a freestanding (100)-oriented film of rocksalt MgO (Fm-3m, 7 cation layers thick) (3×3 cell, bare, doped with 1 Be for Mg per 79 Å² cell, dopants in the outermost cation layer) was studied in r2SCAN+rVV10 (remark: not checked against measurements), where its mean Be ECoN equals 3.0, its average Be bond length equals 1.644 angstrom, its average Bader charge of Be equals 1.74 e and its average change in the vectors between bonded atoms far from any dopant equals 0.00 angstrom. Within r2SCAN+rVV10, an isolated slab with 6 metal-atom layers built from bulk P21/c Hf$_{0.5}$Zr$_{0.5}$O$_{2}$ in the ($\bar{1}$11) orientation (Hf and Zr in alternate planes, bare, doped with 1 Be for Hf and 1 O vacancy per 44 Å² cell, dopants in the second cation layer) (remark: not checked against measurements; includes a move of the O vacancy to the surface) is found to have a mean Be ECoN of 3.0, an average Be bond length of 1.580 angstrom, an average Bader charge of Be of 1.74 e, a shortest Be–vacancy distance d(Be–V_O) of 4.79 angstrom and an average change in the vectors between bonded atoms far from any dopant of 0.04 angstrom.